BiInSn2Se5 [Cmc21] was studied in r2SCAN+rVV10, where its mass density equals 6.32 g/cm3.
Within r2SCAN, SrPtGa2Ge [Imm2] is found to have a mass density of 8.22 g/cm3.